DFT results

Q: What does ωB97X-D3(BJ) give for the vapor-phase conversion of TiH(CH₃)Cl₂ and SiH₄ into TiH₂(CH₃)Cl and SiH₃Cl by exchange of ligands?
A: The d(Ti–H) of the new bond in the first product is 1.69 angstrom, the Mayer bond order between the newly bonded Ti and H atoms in the first product is 0.97, the Hirshfeld charge q(Ti) in the first product is 0.51 e, the length of the new silicon–chlorine bond in the second reaction product is 2.05 angstrom, the Mayer bond order between the newly bonded Si and Cl atoms in the second product is 1.13 and the charge on the silicon centre in the second product by Hirshfeld partitioning is 0.34 e.